DFT results

Task: estimate the PBEsol result for a P atom occupying a B lattice site in Sr₂Pt₆BSb (space group R-3m, no. 166) (1 in 4).
Answer: density of electronic states g(E) within roughly 0.4 eV on either side of the Fermi level 0.400 states/eV per atom

Task: estimate the HSE06 result for Zr₃MoRh₂ (space group P-3m1, no. 164).
Answer: density of electronic states g(E) within roughly 0.4 eV on either side of the Fermi level 0.397 states/eV per atom

Task: estimate the r2SCAN result for Ba₃Ir₄In₄ (space group I-42m, no. 121).
Answer: density of electronic states g(E) within roughly 0.4 eV on either side of the Fermi level 0.676 states/eV per atom

Q: What does optB86b-vdW give for a N atom occupying a C lattice site (next to 1 Si and 3 Ti) in WTiSi₃C₅ (space group P3m1, no. 156) (1 in 20) (remark: doubtful: the cells may differ in a second way, such as a distortion that only some of them made, so their differences needn't come from the stated change)?
A: The density of electronic states g(E) within roughly 0.4 eV on either side of the Fermi level is 0.301 states/eV per atom.

Task: estimate the MS1 result for V substituting for Nb in HfTaNb (space group P3m1) (1 in 9).
Answer: density of electronic states g(E) within roughly 0.4 eV on either side of the Fermi level 1.243 states/eV per atom

Q: What does HSE12s give for Zr₈Ge₂C₃N₃ (space group P-3m1, no. 164)?
A: The density of electronic states g(E) within roughly 0.4 eV on either side of the Fermi level is 0.263 states/eV per atom.

Q: What does r2SCAN+rVV10 give for Mg₄PdZn₂ (space group R-3m, no. 166)?
A: The density of electronic states g(E) within roughly 0.4 eV on either side of the Fermi level is 0.307 states/eV per atom.

Task: estimate the rev-vdW-DF2 result for TiRhAs (space group P31m, no. 157).
Answer: density of electronic states g(E) within roughly 0.4 eV on either side of the Fermi level 0.744 states/eV per atom

Task: estimate the PBEsol result for a neutral Ru-on-Ti antisite defect in TiWRu₃Co₃ (space group P-4m2, no. 115) (32-atom cell).
Answer: density of electronic states g(E) within roughly 0.4 eV on either side of the Fermi level 1.044 states/eV per atom

Task: estimate the r2SCAN result for V6AlFeN2 (space group Amm2).
Answer: density of electronic states g(E) within roughly 0.4 eV on either side of the Fermi level 0.815 states/eV per atom, arithmetic mean of the Voigt and Reuss shear moduli 84.03 GPa, E_VRH 224.3 GPa, maximum zone-centre phonon frequency ω_max of the modelled cell 631.1 cm-1, mixing enthalpy with respect to Cmcm V₃FeN and Cmcm V₃AlN 10.49 meV per atom and Poisson's ratio from the Hill-averaged bulk and shear moduli 0.334

Q: What does r2SCAN give for TiV₃N₄ (space group Pm-3m, no. 221)?
A: The density of electronic states g(E) within roughly 0.4 eV on either side of the Fermi level is 0.759 states/eV per atom.

Q: What does r2SCAN give for a neutral Ru-on-vanadium antisite defect (site 2 of 2) in V₂Ru₅Ir (space group Amm2, no. 38) (32-atom cell)?
A: The density of electronic states g(E) within roughly 0.4 eV on either side of the Fermi level is 1.035 states/eV per atom.